Computed values

a (10-10)-oriented NaBaBi surface (P-62m) (14.8 Å thick layer) was studied in HSE06@PBE, where its calculated energy gap equals 0.81 eV.
a (110)-oriented Ni<sub>2</sub>CuZn surface (Fm-3m) (8.1 Å thick layer) was studied in GGA-PBE, where its average distance from each atom to its closest neighbor equals 2.460 angstrom, its distance between the top and bottom atomic planes of the slab equals 6.483 angstrom and its shortest interatomic contact equals 2.451 angstrom.
A freestanding sheet of MgPb<sub>3</sub>O<sub>4</sub> (I4mm) (1-layer) was studied in vdW-DF-C09 (remark: doubtful), where its electron affinity χ equals 1.48 eV.
Within PET-OMAD-S (machine-learned potential), the (11-20) surface of In2CN (R-3m) (8.4 Å film) is found to have a specific surface energy of 1.32 J/m².
The (111) surface of Rh (Fm-3m) (19.7 Å film) was studied in GGA-PBE, where its density of states N(E) averaged over approximately E<sub>F</sub> ± 0.2 eV equals 1.494 states/eV per atom.
Within r²SCAN, a neutral native O interstitial in HfZrGe<sub>2</sub>O<sub>8</sub> (I-4) (calculated in a cell of 24 atoms) is found to have a maximum atomic displacement in the host lattice of 0.896 angstrom.
a (001)-oriented Ni<sub>3</sub>Zn<sub>2</sub>Sn<sub>2</sub> surface (C2/m) (4.7 Å thick layer) was studied in GGA-PBEsol, where its density of states N(E) averaged over approximately E<sub>F</sub> ± 0.2 eV equals 0.773 states/eV per atom.
Pd on the Co site in YCo<sub>2</sub>B<sub>2</sub> (I4/mmm) (sublattice concentration 1/10) was studied in GGA-PBEsol, where its lattice constant a equals 3.532 angstrom, its unit-cell parameter c equals 9.323 angstrom, its average distance from the dopant site to its 4 nearest neighbors equals 2.124 angstrom and its ΔV<sub>atom</sub>/V<sub>atom</sub> equals 1.839 %.
Within r²SCAN, YScGa<sub>2</sub>O<sub>6</sub> (R3) is found to have a transverse sound velocity v<sub>t</sub> of the polycrystalline aggregate of 3.777 km/s and a Debye temperature (elastic) of 561.9 K.
Within GGA-PBE, neutral Cu at an interstitial site in MgMnS<sub>2</sub> (Pm) (supercell size: 32 atoms, reference: pure elements) is found to have a formation enthalpy of 1.29 eV.
Neutral Al on the In site (site 1 of 2) in In<sub>2</sub>Ga<sub>2</sub>AlAs<sub>5</sub> (R3m) (supercell size: 40 atoms, reference: pure elements) was studied in LDA (remark: doubtful: it includes the strain energy of another functional's geometry), where its formation enthalpy equals -0.35 eV.
Within GGA-PBE, Al substituting for Zn (site 4 of 4) in MgCuZn4O6 (P3m1) (25% Al) (remark: doubtful: the cells may differ in a second way, such as a distortion that only some of them made, so their differences needn't come from the stated change) is found to have a density of states N(E) averaged over approximately E<sub>F</sub> ± 0.4 eV of 0.142 states/eV per atom.
Within r²SCAN+D3(BJ), TaWS<sub>2</sub>Te<sub>2</sub> (Cm) is found to have a density of states N(E) averaged over approximately E<sub>F</sub> ± 0.2 eV of 0.565 states/eV per atom.
Within LDA, a sheet of Zr2WTiSe8 (C2/m) (2 layers) (remark: doubtful) is found to have a density of states N(E) averaged over approximately E<sub>F</sub> ± 0.2 eV of 0.477 states/eV per atom.
Within GGA-PBEsol, LaB2C2 (P4/mbm) is found to have an E<sub>form</sub> of -0.48 eV atom⁻¹.
Within GGA-PBE, a (100)-oriented TiVO<sub>4</sub> surface (I-4m2) (5.7 Å thick layer) is found to have an electron work function of 4.76 eV.
Al<sub>4</sub>Co<sub>3</sub>Ru (Im-3m) was studied in RPBE, where its atomic volume equals 12.5 Å^3/atom.
Within GGA-PBEsol, a freestanding sheet of W<sub>3</sub>Te<sub>5</sub>Se is found to have an average in-plane Young's modulus of the sheet of 98.93 N/m.
Within GGA-PBEsol, neutral Si on the Ge site (site 5 of 7) in Ge<sub>7</sub>Si (Pmn2<sub>1</sub>) (calculated in a cell of 32 atoms) is found to have a calculated gap between the highest occupied and lowest unoccupied levels of 0.000 eV.
Within vdW-DF2, a sheet of WMoTe4 (Cm) (4 layers) (remark: doubtful) is found to have a VBM depth below vacuum of 4.99 eV.
Cs<sub>3</sub>RbGa<sub>4</sub>S<sub>8</sub> (C2) was studied in PET-OMat-S (machine-learned potential), where its bulk modulus equals 13 GPa.
A (001) slab of ZrC (approx. thickness 9 Å, Nb instead of the outermost Zr) was studied in GGA-PBE, where its electron work function equals 3.93 eV.
a (100)-oriented MgZr<sub>2</sub>TiBi<sub>2</sub> surface (Immm) (4.2 Å thick layer) was studied in GGA-PBE, where its calculated energy gap equals 0.00 eV.
Within GGA-PBE, a (11-20)-oriented CdZnO<sub>2</sub> surface (P3m1) (6.9 Å thick layer) is found to have a specific surface energy of 0.62 J/m².